compound, symmetry, functional, remark, result
TlPbGaF6, P3, HSE, doubtful: it relaxed to a cell whose proportions differ from the given one's by over 8%, wavenumber of the lowest-lying optical phonon at the Brillouin zone centre (negative if imaginary) 45.38 cm-1
CsKPbF6, P312, GGA-PBEsol, doubtful: two programs disagree under PBEsol, hole conductivity effective mass (directional harmonic mean) 5.583 m₀